First-principles data

With r2SCAN+rVV10, we obtain for Pm-3m Pd3Sn(110) on F-43m BAs(110) a shortest interatomic distance across the interface of 2.11 Å and an interface dipole (ID) of -0.74 eV.
Calculations on IrSi (010) on ZnSiAs2 (101) with r2SCAN+rVV10 yield a shortest interatomic distance across the interface of 2.40 Å and an interface dipole (ID) of 0.34 eV.
With r2SCAN+rVV10, we obtain for Pm-3m RuAl(110) on P-3m1 SrMg2Sb2(0001) a shortest interatomic distance across the interface of 2.62 Å and an interface dipole (ID) of 1.57 eV.
With r2SCAN+rVV10, we obtain for hexagonal Co (0001) on InGaN2 (010) [wurtzite (10-10)] a shortest interatomic distance across the interface of 2.07 Å and an interface dipole (ID) of 0.89 eV.
Calculations on Hf (10-10) on ZnGeN2 (100) with r2SCAN+rVV10 yield a shortest interatomic distance across the interface of 1.98 Å and an interface dipole (ID) of -0.62 eV.
With r2SCAN+rVV10, we obtain for I41md NbP(001) on I4/mmm Ba2ZnN2(001) a shortest interatomic distance across the interface of 1.96 Å and an interface dipole (ID) of 3.48 eV.
Calculations on PrAlO3 (01-12) on Bi2Te3 (0001) with r2SCAN+rVV10 yield a shortest interatomic distance across the interface of 2.04 Å.
Calculations on I4/mmm NbPd3(001) on I-4 ZnAl2Se4(100) with r2SCAN+rVV10 yield a shortest interatomic distance across the interface of 2.45 Å and an interface dipole (ID) of -0.68 eV.
With r2SCAN+rVV10, we obtain for Sc3InN (110) on Rb2PtS2 (011) a shortest interatomic distance across the interface of 2.48 Å and an interface dipole (ID) of 1.30 eV.
With r2SCAN+rVV10, we obtain for TiSi2 (010) [Cmcm] on CaS (100) a shortest interatomic distance across the interface of 2.76 Å and an interface dipole (ID) of 0.80 eV.
Calculations on AcH2 (110) on ZnSe (110) with r2SCAN+rVV10 yield a shortest interatomic distance across the interface of 1.72 Å and an interface dipole (ID) of -1.77 eV.
Calculations on R3m NiS(10-11) on Fd-3m MgAl2O4(111) with r2SCAN+rVV10 yield a shortest interatomic distance across the interface of 1.99 Å and an interface dipole (ID) of 2.76 eV.
With r2SCAN+rVV10, we obtain for P42/mnm RuO2(101) on P212121 BaSiO3(001) a shortest interatomic distance across the interface of 2.17 Å and an interface dipole (ID) of 2.25 eV.
With r2SCAN+rVV10, we obtain for ZrSi2 (001) on trigonal Si3N4 (10-10) a shortest interatomic distance across the interface of 1.71 Å and an interface dipole (ID) of -1.96 eV.
Calculations on Cmcm YGe3(010) on R3m MoS2(0001) with r2SCAN+rVV10 yield a shortest interatomic distance across the interface of 2.79 Å and an interface dipole (ID) of -2.02 eV.
With r2SCAN+rVV10, we obtain for Pr (0001) on Ba3P4 (010) a shortest interatomic distance across the interface of 2.79 Å and an interface dipole (ID) of 0.93 eV.
With r2SCAN+rVV10, we obtain for TiAl (110) on MgSb2O6 (100) a shortest interatomic distance across the interface of 1.82 Å and an interface dipole (ID) of -2.03 eV.
With r2SCAN+rVV10, we obtain for NdTe (100) on cubic CdSe (110) a shortest interatomic distance across the interface of 2.94 Å and an interface dipole (ID) of -1.19 eV.
With r2SCAN+rVV10, we obtain for LaZn (111) on KPrTe2 (0001) a shortest interatomic distance across the interface of 3.20 Å and an interface dipole (ID) of 1.65 eV.
With r2SCAN+rVV10, we obtain for Pm-3m YbPd(111) on P63mc CdS(0001)A a shortest interatomic distance across the interface of 2.40 Å and an interface dipole (ID) of -1.05 eV.
With r2SCAN+rVV10, we obtain for Fm-3m Al(111) on R-3 ZnSnF6(01-12) a shortest interatomic distance across the interface of 1.85 Å and an interface dipole (ID) of -1.62 eV.
Calculations on Cd (0001) on cubic ZrO2 (111) with r2SCAN+rVV10 yield a shortest interatomic distance across the interface of 2.50 Å and an interface dipole (ID) of 0.36 eV.
With r2SCAN+rVV10, we obtain for Fe3Al (110) on cubic GaN (110) a shortest interatomic distance across the interface of 1.92 Å and an interface dipole (ID) of 0.23 eV.
Calculations on Ca (100) on Cu2ZnGeSe4 (001) with r2SCAN+rVV10 yield a shortest interatomic distance across the interface of 2.79 Å and an interface dipole (ID) of -1.53 eV.
With r2SCAN+rVV10, we obtain for V2C (010) on Si2N2O (010) a shortest interatomic distance across the interface of 1.84 Å and an interface dipole (ID) of -0.52 eV.
Calculations on HfRu (111) on Al5C3N (0001) with r2SCAN+rVV10 yield a shortest interatomic distance across the interface of 2.14 Å and an interface dipole (ID) of 1.14 eV.
With r2SCAN+rVV10, we obtain for Cmcm BaPdS2(110) on Fd-3m C(110) a shortest interatomic distance across the interface of 3.02 Å.
Calculations on body-centered cubic W (110) on InN (10-10) with r2SCAN+rVV10 yield a shortest interatomic distance across the interface of 1.94 Å and an interface dipole (ID) of 0.31 eV.
Calculations on Pm-3m AuZn(110) on P63mc BeO(11-20) with r2SCAN+rVV10 yield a shortest interatomic distance across the interface of 2.63 Å and an interface dipole (ID) of 0.66 eV.
With r2SCAN+rVV10, we obtain for Cu3Al (001) on tetragonal BaTiO3 (100) a shortest interatomic distance across the interface of 1.86 Å and an interface dipole (ID) of 0.25 eV.
With r2SCAN+rVV10, we obtain for CoPt (100) on SiC (110) [F-43m] a shortest interatomic distance across the interface of 2.12 Å and an interface dipole (ID) of -0.58 eV.
Calculations on LaMg3 (111) on Pd3P2S8 (0001) with r2SCAN+rVV10 yield a shortest interatomic distance across the interface of 2.40 Å and an interface dipole (ID) of -2.12 eV.